crystal  space group  method  formation energy per atom [eV atom⁻¹]
Cs2Cu(SeO4)2  P-1  r2SCAN  -1.17
PuSbSe  P4/nmm  r2SCAN+rVV10  -1.40
C13H10NO2P  C2  r2SCAN+rVV10  -0.19
YbGe2VO7  P1  r2SCAN+U  -2.44
La-Au-Ga compound LaAu2Ga2  I4/mmm  r2SCAN  -0.73
Sr-In-Ga compound SrIn2Ga  Amm2  r2SCAN  -0.41
Zr-V-Ga compound ZrVGa2  Pnma  r2SCAN  -0.45
Rb3Sn2I5Cl2  I4/mmm  r2SCAN+rVV10  -1.24
ordered HfTa0.5Nb2.5  I4/mmm  r2SCAN  0.06
Ag2BiO3  Pnna  r2SCAN  -0.63
CsTaS3 (cesium tantalum sulfide)  P63mc  r2SCAN+rVV10  -1.36
Ti-Zn compound TiZn13  C2/m  r2SCAN  -0.01